First-principles data

Q: What does r²SCANh give for C15 LaRh2 [Fd-3m]?
A: The magnetic moment is 0.00 μB per atom.

Task: estimate the vdW-DF2 result for Ni3S4 [Fd-3m].
Answer: magnetic moment 0.00 μB per atom

Q: What does LAK give for tetragonal Na2Ti2As2O [I4/mmm] (remark: in its own antiferromagnetic order)?
A: The magnetic moment is 0.00 μB per atom.

Q: What does PBE0 give for CuFeSe2 [P-42m] (remark: in its own antiferromagnetic order)?
A: The magnetic moment is 0.00 μB per atom.

Task: estimate the optB86b-vdW result for MnPt [P4/mmm] (remark: in its own antiferromagnetic order).
Answer: magnetic moment 0.00 μB per atom

Task: estimate the PBE result for lacunar spinel AlV4S8 [F-43m].
Answer: magnetic moment 0.38 μB per atom

Task: estimate the r²SCAN0 result for cubic columbium (Nb) [Im-3m].
Answer: magnetic moment 0.00 μB per atom

Task: estimate the revPBE+D3 result for orthorhombic BaTm2CuO5 [Pnma] (remark: in its own antiferromagnetic order; 4f moments left out).
Answer: magnetic moment 0.00 μB per atom